Computed values

hafnium zirconate (HfZrO4) (space group Pc, no. 7), Al-on-Hf substitution adjacent to a F-on-O substitution, polar orthorhombic phase, Hf and Zr in alternate (001) planes, charge -1, spin 1/2, on the O site with 2 Hf and 1 Zr at a mean 2.11 Å, about C1 symmetry, nucleus: O with 2 Zr at 2.13 to 2.18 Å and 2 Hf at 2.13 to 2.29 Å, 2.18 Å from the atom with the most spin / r²SCAN on HSE06 geometries / CQ(¹⁷O): 1.01 MHz / net spin within the atom's Voronoi cell: 0.068 electrons